Formula  Case  Method  Remark  ΔE$_B$(O 1s, initial state) with respect to the pristine-film O average [eV]  Initial-state chemical shift of the O 1s XPS binding energy from the same atom's defect-free value [eV]
amorphous gallium-zinc oxide (1:5 Ga:Zn)  O atom (bonded to 4 Zn; 3.57 Å from the defect) at an O vacancy (charge +2; the missing O was bonded to 2 Ga and 1 Zn; nearest metals Ga at 1.9 Å, Zn at 2.2 Å, Zn at 3.3 Å, Zn at 3.5 Å and Zn at 3.5 Å)  r²SCAN  not checked against measurements; a learned potential made the glass; includes a lasting rearrangement of the glass; without the cell's charged background, about 0.2 eV higher per unit of positive charge; with the core hole its sign may differ  -0.31  -0.10
amorphous indium-gallium oxide (2:1 In:Ga)  O atom (bonded to 3 In and 1 Ga; 3.63 Å from the defect) at interstitial H (charge -1; as H on metal; nearest metals In at 1.9 Å, In at 2.0 Å, In at 2.3 Å, Ga at 3.2 Å and In at 3.3 Å)  r²SCAN  not checked against measurements; a learned potential made the glass; usually not the lowest form at this charge; without the cell's charged background, about 0.2 eV higher per unit of positive charge; with the core hole its sign may differ  -0.08  -0.03
amorphous indium-zinc oxide (2:1 In:Zn)  O atom (bonded to 3 In and 1 Zn; 3.22 Å from the defect) at an O vacancy (charge +2; the missing O was bonded to 3 In; nearest metals In at 2.4 Å, In at 2.5 Å, Zn at 2.8 Å, In at 3.2 Å and In at 3.4 Å)  r²SCAN  not checked against measurements; a learned potential made the glass; without the cell's charged background, about 0.2 eV higher per unit of positive charge; with the core hole its sign may differ  0.17  0.18
amorphous indium gallium zinc oxide with an atomic ratio of In:Ga:Zn = 1:2:1  O atom (bonded to 1 In and 2 Ga; 3.00 Å from the defect) at an O vacancy (charge 0; the missing O was bonded to 1 In and 2 Ga; nearest metals Ga at 1.5 Å, Ga at 1.6 Å, In at 2.3 Å, Zn at 2.9 Å and Zn at 2.9 Å)  r²SCAN  not checked against measurements; a learned potential made the glass; with the core hole its sign may differ  -0.55  -0.07
amorphous indium gallium zinc oxide with an atomic ratio of In:Ga:Zn = 2:3:1  O atom (bonded to 3 Ga; 3.47 Å from the defect) at interstitial H (charge +1; as a hydroxyl; nearest metals Ga at 2.4 Å, Ga at 2.5 Å, In at 2.7 Å, Ga at 2.9 Å and Ga at 3.0 Å)  r²SCAN  not checked against measurements; a learned potential made the glass; without the cell's charged background, about 0.2 eV higher per unit of positive charge; with the core hole its sign may differ  0.03  0.16
amorphous indium-zinc oxide (1:2 In:Zn)  O atom (bonded to 2 In and 1 Zn; 3.19 Å from the defect) at an O vacancy with one H 2.5 Å away (charge -1; as H on metal; the missing O was bonded to 1 In and 3 Zn; the metals nearest to the vacant site are In at 1.6 Å, Zn at 1.8 Å, Zn at 1.8 Å, Zn at 2.1 Å and In at 3.4 Å)  r²SCAN  not checked against measurements; a learned potential made the glass; it may ionize in a larger cell; metals trap two of the electrons, and in HSE06 such forms are almost never as stable as charge +1; without the cell's charged background, about 0.2 eV higher per unit of positive charge; with the core hole its sign may differ  -0.07  -0.28
amorphous indium-gallium oxide (1:2 In:Ga)  O atom (bonded to 1 In and 2 Ga; 3.32 Å from the defect) at interstitial H (charge +1; as a hydroxyl; nearest metals Ga at 2.3 Å, Ga at 2.5 Å, Ga at 2.6 Å, In at 2.8 Å and In at 2.9 Å)  r²SCAN  not checked against measurements; a learned potential made the glass; without the cell's charged background, about 0.2 eV higher per unit of positive charge; with the core hole its sign may differ  0.12  0.01
amorphous indium-gallium oxide (1:5 In:Ga)  O atom (bonded to 3 Ga; 2.67 Å from the defect) at an O vacancy holding one H (charge -1; as H on metal; the missing O was bonded to 1 In and 2 Ga; nearest metals Ga at 1.4 Å, Ga at 1.6 Å, In at 2.4 Å, Ga at 2.9 Å and Ga at 3.4 Å)  r²SCAN  not checked against measurements; a learned potential made the glass; metals trap two of the electrons, and in HSE06 such forms are almost never as stable as charge +1; without the cell's charged background, about 0.2 eV higher per unit of positive charge; with the core hole its sign may differ  0.11  -0.16
InGaZnO$_4$ (amorphous)  O atom (bonded to 2 In, 1 Ga and 1 Zn; 2.57 Å from the defect) at an O vacancy (charge +2; the missing O was bonded to 3 In; nearest metals In at 2.1 Å, In at 2.2 Å, In at 2.4 Å, Ga at 3.2 Å and In at 3.3 Å)  r²SCAN  not checked against measurements; a learned potential made the glass; without the cell's charged background, about 0.2 eV higher per unit of positive charge; with the core hole its sign may differ  1.02  0.90
amorphous gallium-zinc oxide (5:1 Ga:Zn)  O atom (bonded to 3 Ga; 2.77 Å from the defect) at an O vacancy holding one H (charge +1; as H on metal; the missing O was bonded to 3 Ga; nearest metals Ga at 1.9 Å, Ga at 2.0 Å, Ga at 2.1 Å, Ga at 3.0 Å and Ga at 3.5 Å)  r²SCAN  not checked against measurements; a learned potential made the glass; without the cell's charged background, about 0.2 eV higher per unit of positive charge; with the core hole its sign may differ  -0.27  -0.09
amorphous indium gallium zinc oxide with an atomic ratio of In:Ga:Zn = 5:1:6  O atom (bonded to 1 In and 2 Zn; 3.46 Å from the defect) at an O vacancy with one H 2.5 Å away (charge -1; as H on metal; the missing O was bonded to 3 In; the metals nearest to the vacant site are In at 1.9 Å, In at 2.2 Å, In at 2.4 Å, In at 2.5 Å and Ga at 3.6 Å)  r²SCAN  not checked against measurements; a learned potential made the glass; it may ionize in a larger cell; metals trap two of the electrons, and in HSE06 such forms are almost never as stable as charge +1; includes a lasting rearrangement of the glass; without the cell's charged background, about 0.2 eV higher per unit of positive charge; with the core hole its sign may differ  -0.21  0.17
amorphous indium-zinc oxide (5:1 In:Zn)  O atom (neighbours In at 2.15 Å (which has 5 O), In at 2.24 Å (6 O), In at 2.37 Å (4 O), In at 2.45 Å (6 O); 3.46 Å from the defect) at an O vacancy holding one H (charge -1; as H on metal; the missing O was bonded to 3 In; nearest metals In at 1.7 Å, In at 1.9 Å, In at 2.3 Å, Zn at 3.0 Å and In at 3.8 Å)  r²SCAN  not checked against measurements; a learned potential made the glass; it may ionize in a larger cell; metals trap two of the electrons, and in HSE06 such forms are almost never as stable as charge +1; without the cell's charged background, about 0.2 eV higher per unit of positive charge; with the core hole its sign may differ  0.05  -0.31
amorphous indium gallium zinc oxide with an atomic ratio of In:Ga:Zn = 2:1:3  O atom (bonded to 1 In, 1 Ga and 2 Zn; to 1 Ga and 2 Zn without the defect; 2.61 Å from the defect) at two interstitial H from a split H2 (charge 0; as one H on metal and a hydroxyl; the metals nearest to either H are Zn at 1.7 Å, Zn at 1.8 Å, Zn at 2.2 Å, In at 2.6 Å and In at 2.8 Å)  r²SCAN  not checked against measurements; a learned potential made the glass; with the core hole its sign may differ  0.08  -0.09